DFT results

Within rev-vdW-DF2, Sb in place of one Al atom 4.0 Å below the Al-terminated Al3Ti(110) surface is found to have a h_Sb above the clean-surface top atomic plane of -3.93 Å, an off-centre displacement of the antimony atom of 0.04 Å, a nearest Sb–Ti separation of 2.70 Å, a nearest Sb–Al separation of 2.95 Å, an AIM atomic charge q_Sb of -1.20 e and a maximum host-atom displacement of 0.11 Å.